Calculated properties

- As2 Co2 Lu1 (I4/mmm, no. 139): HSE03 electronic density of states near the Fermi level (within about 0.2 eV) 0.247 states/eV per atom, spin polarization ratio near the Fermi energy -1.59 %, largest atomic spin magnetic moment 1.122 μ_B